When threefold-coordinated Si atom bonded to two Si and one O, close to the HfO$_{2}$/Si(001) interface (0.4 Å into the Si from interface 1, the upper (001) face of Si against HfO2, total charge 0, reaction: Si• + H2 → Si-H + H) is calculated with HISS (remark: one path at one site in one model; the released atom ends up bonded, not free; an end point may not be fully relaxed; more than one step, with one saddle converged; the same calculation in HSE06 missed its lab check), the forward barrier is 0.75 eV.
When the •Si≡Si3 defect near the HfSiO$_{4}$/Si(001) interface (0.6 Å into the Si from interface 1, the upper (001) face of Si against HfSiO4, total charge 0, reaction: Si• + H2O → Si-OH + H) is calculated with r²SCAN+rVV10 (remark: one path at one site in one model; the released atom ends up bonded, not free; an end point may not be fully relaxed; more than one step, with one saddle converged; the path dips below its start; the reactants have a lower arrangement; not checked against measurements), the forward barrier is 0.70 eV.
When an N vacancy near the interface of Si$_{3}$N$_{4}$ on the polar faces of GaN (1.2 Å into the amorphous Si3N4 from interface 1, the Ga face, (0001), of GaN against Si3N4, total charge +2, reaction: H in the N vacancy → the vacancy + H on a nearby anion) is calculated with HISS (remark: one path at one site in one model; a higher saddle may be missing; more than one step, with one saddle converged; not checked against measurements), the forward barrier is 2.61 eV.
We ran HISS on a Si dangling bond (backed by three O) near the interface of SiO2 on Si(001) (model 3) (3.6 Å into the amorphous SiO2 from interface 2, total charge 0, reaction: Si-H + H′2 → Si-H′ + HH′) (remark: one path at one site in one model; the same calculation in HSE06 missed its lab check) and found that its forward barrier is 2.52 eV, its reverse barrier is 2.85 eV and its reaction energy (final less initial state) is -0.33 eV.
We ran r2SCAN on a regular O atom near the interface of amorphous HfO2 on amorphous In2O3 (2.0 Å into the amorphous HfO2 from interface 1, total charge +1, reaction: O-H → H on another O, sought towards the channel's middle) (remark: one path at one site in one model; not checked against measurements) and found that its forward barrier is 0.35 eV, its reverse barrier is 1.52 eV and its reaction energy (final less initial state) is -1.17 eV.
When the •Ge≡Ge3 defect near the GeO$_{2}$/Ge(001) interface (0.9 Å into the Ge from interface 1, total charge +1, reaction: Ge-H + H on an anion → bare Ge + H2) is calculated with HSE06 (remark: one path at one site in one model; a doubtful saddle; no saddle lies above both ends; not checked against measurements), the forward barrier is 1.36 eV and the reverse barrier is 0.00 eV.
When O-vacancy defect near the interface of an amorphous HfO$_{2}$ film on amorphous In$_{3}$GaZn$_{2}$O$_{8}$ (0.0 Å into the amorphous HfO2 from interface 2, total charge +2, reaction: H in the O vacancy + H on a nearby anion → the vacancy + H2) is calculated with r2SCAN (remark: one path at one site in one model; the reactants have a lower arrangement; not checked against measurements), the forward barrier is 0.30 eV and the reaction energy (final less initial state) is 0.14 eV.
We ran HISS on a Si dangling bond (backed by two O and one Ge) near the interface of SiO2 on Ge(001) (1.1 Å into the amorphous SiO2 from interface 2, total charge 0, reaction: Si-H → bare Si + H in a nearby bond) (remark: one path at one site in one model; a route with other bond changes is lower; the same calculation in HSE06 missed its lab check) and found that its forward barrier is 3.83 eV and its reverse barrier is 1.07 eV.
We ran r2SCAN on a Ge dangling bond (backed by three Si) near the interface of SiO2 on relaxed Si0.75Ge0.25(001) (0.5 Å into the Si0.75Ge0.25 from interface 2, total charge 0, reaction: Ge• + H2 → Ge-H + H) (remark: one path at one site in one model; a doubtful saddle; no saddle lies above both ends; the same calculation in HSE06 missed its lab check) and found that its forward barrier is 1.43 eV.
When O-vacancy defect near the interface of an amorphous Al$_{2}$O$_{3}$ film on amorphous InGaZnO$_{4}$ (1.6 Å into the amorphous InGaZnO4 from interface 2, total charge +1, reaction: H in the O vacancy → the vacancy + H on a nearby anion) is calculated with r2SCAN (remark: one path at one site in one model; not checked against measurements), the forward barrier is 1.49 eV.
When a Si dangling bond (backed by one Ge, one O and one Si) near the interface of SiO2 on Si0.5Ge0.5(001) strained to Si (0.7 Å into the Si0.5Ge0.5 from interface 2, total charge 0, reaction: Si-H → bare Si + H in a nearby bond) is calculated with HISS (remark: one path at one site in one model; the same calculation in HSE06 missed its lab check), the forward barrier is 3.25 eV, the reverse barrier is 0.84 eV and the reaction energy (final less initial state) is 2.40 eV.
We ran HSE06 on O-vacancy defect near the interface of an amorphous HfO$_{2}$ film on amorphous InGa$_{3}$Zn$_{2}$O$_{8}$ (2.6 Å into the amorphous InGa3Zn2O8 from interface 2, total charge 0, reaction: the O vacancy + H2 → 2 H on its cations) (remark: one path at one site in one model; the H2 is bound to the site; not checked against measurements) and found that its forward barrier is 0.42 eV, its reverse barrier is 1.20 eV and its reaction energy (final less initial state) is -0.78 eV.
We ran r2SCAN on a dangling-bond center P2O≡In• near the interface between Al$_{2}$O$_{3}$ and an In-terminated InP(001) substrate (0.5 Å into the InP from interface 1, the upper cation-terminated (001) face of InP against Al2O3, total charge +1, reaction: In-H + H in a bond of the channel → bare In + H2) (remark: one path at one site in one model; the bonds that change differ from those named; an end point may not be fully relaxed; the path dips below its start; not checked against measurements) and found that its forward barrier is 1.16 eV and its reaction energy (final less initial state) is 0.06 eV.
We ran HSE06 on O-vacancy defect near the interface of an amorphous SiO$_{2}$ film on amorphous InGaZnO$_{4}$ (0.7 Å into the amorphous InGaZnO4 from interface 2, total charge +2, reaction: H in the O vacancy + H on a nearby anion → the vacancy + H2) (remark: one path at one site in one model; may include a change elsewhere in the stack; not checked against measurements) and found that its forward barrier is 1.72 eV, its reverse barrier is 0.58 eV and its reaction energy (final less initial state) is 1.14 eV.
When regular Zn–O bond near the interface between amorphous InGaZn$_{4}$O$_{7}$ and amorphous HfO$_{2}$ on top of it (0.2 Å into the amorphous HfO2 from interface 1, total charge 0, reaction: among the atoms of Zn-O + H2O, a step that breaks O-Hf and O-H and forms Ga-O, Zn-O, Zn-O, O-Hf and O-H) is calculated with RPBE (remark: one path at one site in one model; a more direct path may be much lower; not checked against measurements), the forward barrier is 0.61 eV.
When silicon dangling bond with two N neighbors and one O neighbor, near the interface between Si(001) and Si$_{2}$N$_{2}$O (3.4 Å into the amorphous Si2N2O from interface 2, total charge 0, reaction: Si-H + HF → Si-F + H2) is calculated with HSE06 (remark: one path at one site in one model; the reactants have a lower arrangement; not checked against measurements), the forward barrier is 1.52 eV and the reaction energy (final less initial state) is -0.72 eV.